With DFT (PBEsol), we obtain for Cu₂AgTaSe₄ (copper silver tantalum selenide) in No. 111 (remark: doubtful: the cell and its end members may not have kept one structure) an energy of mixing ΔE_mix (reference states: Cu₃TaSe₄ and Ag₃TaSe₄, both in space group P-43m) of -6.228 meV atom⁻¹.